{"compound": "tetragonal SrSn4Te5", "space_group": "I4/m", "method": "r2SCAN+rVV10", "magnetic moment [μB per atom]": 0.00}
{"compound": "rhombohedral Lu2NBr2", "space_group": "R-3m", "method": "rev-vdW-DF2", "volume [Å³ per atom]": 20.8}
{"compound": "InSn2Ta3O10", "space_group": "P4/mmm", "method": "DFT-r2SCAN", "holes' distance to the next band at their edge [eV]": 0.48, "electrons' least distance to the next band, among the states near their edge [eV]": 0.00, "holes' least distance to the next band, among the states near their edge [eV]": 0.31, "distance from the electrons' edge to the other spin's [eV]": 0.00, "distance from the holes' edge to the other spin's [eV]": 0.00}
{"compound": "orthorhombic KBeB3N4", "space_group": "Pmm2", "method": "DFT-r2SCAN", "magnetic moment [μB per atom]": 0.00}
{"compound": "orthorhombic Ba3AsN", "space_group": "Pnma", "method": "DFT-r2SCAN", "density [g/cm³]": 5.29, "energy above competing phases [meV/atom]": 17, "cohesive energy [eV/atom]": 3.75}
{"compound": "KBCl4", "space_group": "Pnma", "method": "DFT-r2SCAN", "density [g/cm³]": 2.10, "energy above competing phases [meV/atom]": -39, "cohesive energy [eV/atom]": 3.57}
{"compound": "Ta3TeSe5", "space_group": "P3m1", "method": "r2SCAN+rVV10", "formation energy [eV per atom]": -0.84}
{"compound": "L12 NbIr3", "method": "DFT-PBEsol", "phonon-limited resistivity at 300 K along the best direction [μΩ cm]": 7.62, "ratio of the highest to the lowest resistivity by direction": 1.00, "phonon-limited resistivity at 77 K by Ziman's formula [μΩ cm]": 1.08, "rise of the phonon-limited resistivity with temperature at 300 K [% per K]": 0.36, "Drude lifetime of the electrons at 300 K [fs]": 20.5, "plasma energy in PBEsol [eV]": 5.59}